Simulation summary

monoclinic ZrO2 (No. 14), H–N defect pair (H_{i}–N_{O}), charge +1, spin 1/2, on the O site with 3 Zr at a mean 2.09 Å, about C1 symmetry, nucleus: Zr with 6 O at 2.05 to 2.23 Å and 1 N at 2.37 Å, 2.37 Å from the atom with the most spin by HSE06 (remark: this charge is never the stable one; the isotropic part lacks core polarization) => ⁹¹Zr dipolar hyperfine term T (A∥ = a_iso + 2T) -4.30 MHz